First-principles data

* non-crystalline HfO2 bearing 6.7 OH nm⁻², then with F in place of OH at 5.0 nm⁻², recoil ejection of HfF from the surface, HfF kicked collectively along the outward normal, 3 Hf–O + 2 Hf–F bonds to the surface, Hf depth 1.91 Å below the top atom, cell area 1.19 nm², 0 K: r2SCAN meta-GGA (remark: not checked against measurements; a learned potential made the glass) frozen-atom removal energy (to take neutral HfF far away with every atom frozen) 20.32 eV